First-principles data

compound & space group & case & method & remark & ΔE$_{sub}$ [eV] \\
\hline
Ga$_2$Al$_2$N$_2$AsP & No. 3 & Si substitutional on P ($\mathrm{Si_{P}}$), on 1 of 4 sublattice sites & PET-OMAD-S (machine-learned potential) & - & 1.67 \\
monoclinic HfO$_2$ & - & N substitutional on O ($\mathrm{N_{O}}$) (4-fold site), on 1 of 16 sublattice sites & DFT (PBEsol) & - & 5.52 \\
WMoSe$_4$ & No. 164 & P substitutional on Se ($\mathrm{P_{Se}}$) (site 2 of 4), on 1 of 24 sublattice sites & MACE-MPA-0+D3(BJ) (machine-learned potential) & - & 1.06 \\
zinc-blende GaSb & F-43m & Sn substituting for Sb, 1 in 16 & DFT (PBEsol) & doubtful & 0.42 \\
WMoS$_2$Se$_2$ & No. 187 & Nb substitutional on W ($\mathrm{Nb_{W}}$), on 1 of 4 sublattice sites & DFT (r2SCAN) & doubtful: it includes the strain energy of another functional's geometry & -0.68 \\
InGa$_3$Se$_3$S & No. 156 & Ge substitutional on Ga ($\mathrm{Ge_{Ga}}$) (next to 1 In and 3 Se), on 1 of 12 sublattice sites & PBE+D3(BJ) & - & 1.47 \\
TaWSi$_2$C$_4$ & No. 156 & B substitutional on C ($\mathrm{B_{C}}$) (next to 3 Si and 1 Ta), on 1 of 16 sublattice sites & PET-OMat-S (machine-learned potential) & - & 1.16 \\
ThRu$_2$Ge$_2$ & No. 139 & Bi substitutional on Ge ($\mathrm{Bi_{Ge}}$), on 1 of 10 sublattice sites & PET-MAD-S 1.6 (machine-learned potential) & - & 1.99 \\
wurtzite AlN & P63mc & As substituting for N, 1 in 18 & PET-OMat-S (machine-learned potential) & - & 5.25 \\
Ag & No. 225 & substitutional Mn dopant ($\mathrm{Mn_{Ag}}$), on 1 of 27 sublattice sites & DFT (PBE) & doubtful: it includes the strain energy of another functional's geometry & 0.52 \\
BaSi2 & Pnma & Ga substituting for Si (site 3 of 3), 1 in 16 & PBE+D4 & doubtful: it includes the strain energy of another functional's geometry & 0.41 \\
W$_3$GeSi$_5$ & No. 42 & Al substitutional on Si ($\mathrm{Al_{Si}}$) (next to 3 Ge, 2 Si and 5 W), on 1 of 15 sublattice sites & PET-OMat-S (machine-learned potential) & - & 0.06 \\
W$_2$MoCrN$_4$ & No. 8 & C substitutional on N ($\mathrm{C_{N}}$) (next to 3 Cr and 3 W), on 1 of 12 sublattice sites & DFT (r2SCAN) & doubtful: it includes the strain energy of another functional's geometry & 0.57 \\
TiTaGe$_2$Si$_2$ & No. 5 & Hf substitutional on Ta ($\mathrm{Hf_{Ta}}$), on 1 of 6 sublattice sites & MACE-MPA-0 (machine-learned potential) & - & -0.16 \\
InGaS2 & R3m & Cd substituting for Ga, 1 in 7 & PBE+D3(BJ) & - & 0.81 \\
TiNbAlC & No. 187 & Hg substitutional on Al ($\mathrm{Hg_{Al}}$) (next to 6 Al and 6 Ti), on 1 of 8 sublattice sites & PET-OMat-S (machine-learned potential) & - & 0.63 \\